First-principles data

According to r2SCAN, SrTa2S5O (space group #8) (remark: doubtful: the cell and its end members may not have kept one structure) has a ΔE_mix vs. P-31m SrTa2O6 and P-31m SrTa2S6 of -6.887 meV per atom.